[r2SCAN] CoNiZn2 [Fm-3m], (110) surface, 4.0 Å film: electronic density of states near the Fermi level (within about 0.2 eV) = 0.621 states/eV per atom, spin polarization near E_F = -14.68 %, highest spin moment of any atom = 1.682 Bohr magnetons
[WC] Ga3Al3AuLa [P4mm] (remark: doubtful: it includes the strain energy of another functional's geometry): heat of formation = -0.43 eV per atom
[PBEsol] (100)-oriented IrLaSbO surface [P4/nmm], 8.4 Å thick film: theoretical electronic band gap = 0.00 eV
[PBEsol] Chevrel phase CdMo6S8, Se substituting for S (SeS) (next to 1 Cd and 3 Mo), 1 out of 16: electronic density of states near the Fermi level (within about 0.4 eV) = 0.470 states/eV per atom
[HISS] Ru12Mo3V [Imm2]: electronic density of states near the Fermi level (within about 0.4 eV) = 0.867 states/eV per atom
[LDA] (010)-oriented Sc2S2Te surface [Immm], 7.6 Å thick film: theoretical electronic band gap = 1.07 eV
[MS-B86bl] SnPdTeSe3 [P21]: electronic density of states near the Fermi level (within about 0.4 eV) = 0.260 states/eV per atom
[GAM] ordered HfS1.5Te0.5, sheet: theoretical ε(lowest unoccupied) − ε(highest occupied) = 0.199 eV